Simulation summary

Mo<sub>2</sub>TaS<sub>6</sub> (C2/m, no. 12); hybrid DFT (HSE06) (remark: doubtful: it includes the strain energy of another functional's geometry); enthalpy of formation: -0.90 eV atom⁻¹
Cs2CoSeSF (Cm); WC; calculated band gap E<sub>g</sub>: 0.75 eV
CuBiO2 (P21/m); WC; calculated band gap E<sub>g</sub>: 0.74 eV
Hf<sub>4</sub>Si<sub>2</sub>CO (P-3m1, no. 164); SevenNet-0 (machine-learned potential) (remark: doubtful: it relaxed to a cell whose proportions differ from the given one's by over 8%); min. optical phonon freq. at Γ (imag. as negative): 61.04 cm⁻¹